First-principles data

isolated N atom on free-standing 1L h-BN with a hexagonal six-atom pore whose 6 rim atoms are each bonded to one H / r2SCAN+rVV10 (remark: r2SCAN+rVV10 missed the one such barrier measured; the atom probably desorbs more easily than it passes; assumes that the spin changes freely; changing places with one of the sheet's atoms may be far easier; a lower state that displaces an atom of the sheet isn't counted) / through-sheet barrier measured from the most strongly bound site: 1.28 eV
adlayer of atomic N on Al/Cu-terminated η2-CuAl(001) (axes b < c < a), lateral cell area: 1.23 nm² / rev-vdW-DF2 / surface work function at 0.8 adsorbates/nm²: 4.21 eV / adsorbate Bader charge, averaged over the adlayer, at 0.8 adsorbates/nm²: -1.95 e
4H-carborundum (P63mc, No. 186), carbon–scandium complex (C(i)–Sc(Si)), lowest formation energy configuration for each q / DD-r2SCAN (remark: not checked against measurements) / lowest diagonal component of the elastic dipole tensor in its principal axes, for charge state +1 and a Fermi level at the valence band edge (positive if it swells the crystal): 5.6 eV / intermediate principal value of the elastic dipole tensor (positive = expansive) for charge state +1, Fermi level at the VBM: 33.7 eV / most positive principal value of the elastic dipole tensor for charge state +1, Fermi level pinned at the VBM (positive for an expansive defect): 46.5 eV
gas-phase dissociation TiF3(NMe2) → TiF3 + NMe2 / CCSD(T)//ωB97X-D3(BJ) (remark: not checked against measurements; some of this molecule's thresholds have a large triples correction) / D_0: 3.38 eV